In6 O12 Te1 [R-3] by r²SCAN => mean on site force constant (In) 253 N/m, mean on site force constant (Te) 694 N/m, mean on site force constant (O) 209 N/m
rhombohedral beta-CuSCN by r²SCAN => vibrational free energy (50 K) 78 meV/atom, vibrational free energy (100 K) 75 meV/atom, vibrational free energy (200 K) 61 meV/atom, vibrational free energy (298 K) 38 meV/atom, vibrational free energy (600 K) -68 meV/atom, vibrational free energy (1000 K) -262 meV/atom
Al6 Cd4 Mo1 O16 [I-43m], p-type carriers by r2SCAN + SOC (remark: The holes are so heavy that they may hop rather than move in bands, which the calculation assumes) => highest power factor over relaxation time (300 K) 9.9 ×10¹⁰ W/(m K² s), highest power factor over relaxation time (600 K) 10 ×10¹⁰ W/(m K² s), highest power factor over relaxation time (900 K) 9.1 ×10¹⁰ W/(m K² s)
rocksalt YN [Fm-3m] by r²SCAN => static dielectric constant 79
TiNb2O7 [Cm], electrons by HSE06 + SOC => Seebeck coefficient at 600 K (doping 1e+18 per cm³) -616 μV/K, Seebeck coefficient at 600 K (doping 1e+19 per cm³) -418 μV/K, Seebeck coefficient at 600 K (doping 1e+20 per cm³) -222 μV/K, Seebeck coefficient at 600 K (doping 1e+21 per cm³) -47 μV/K
Al1 Cu1 [C2/m] by r²SCAN => highest mode slope 5.1 cm-1/GPa, highest mode Gruneisen parameter 1.74, least Gruneisen parameter of modes from 50 cm-1 1.74, bulk modulus 131 GPa
O12 Sc4 Zr3 [P1], p-type carriers by HSE06 + SOC (remark: The holes are so heavy that they may hop rather than move in bands, which the calculation assumes) => Seebeck coefficient at 600 K (doping 1e+18 per cm³) 775 μV/K, Seebeck coefficient at 600 K (doping 1e+19 per cm³) 576 μV/K, Seebeck coefficient at 600 K (doping 1e+20 per cm³) 378 μV/K, Seebeck coefficient at 600 K (doping 1e+21 per cm³) 180 μV/K
NiPt(CN)6 [Fm-3m] by HSE06 => electronic permittivity 2.41, refractive index 1.55, birefringence 0.000, reflectance below the gap 0.047, electronic polarisability 21.5 Å³ per formula unit